{"formula": "Nb₂FeIr₅", "sg": "No. 38", "xc": "r2SCAN meta-GGA", "⟨q_Bader⟩(Nb) [e]": 1.56, "⟨q_Bader⟩(Fe) [e]": 0.45, "⟨q_Bader⟩(Ir) [e]": -0.71}